SrLa2P (R-3m) / r2SCAN+rVV10 / heat of formation: -0.8 eV per atom
C4H16CaCl2N8O4 (P21/c) / hybrid DFT (HSE06) / calculated Eg (direct): 6.94 eV / calculated fundamental gap including spin–orbit effects: 6.87 eV
EuRh2Si2 (I4/mmm) / DFT (r2SCAN) / Fermi-level DOS projected onto Eu 5d orbitals (per eV per Eu atom): 0.43 / Fermi-level DOS projected onto Eu 4f orbitals (per eV per Eu atom): 1.11 / Fermi-level DOS projected onto Rh 4d orbitals (per eV per Rh atom): 0.26 / Fermi-level DOS projected onto Si 3p orbitals (per eV per Si atom): 0.20
CFe2Hf2Si2 (C2/m) / DFT (r2SCAN) / ρλ along the worst axis: 31.2 ×10⁻¹⁶ Ω m²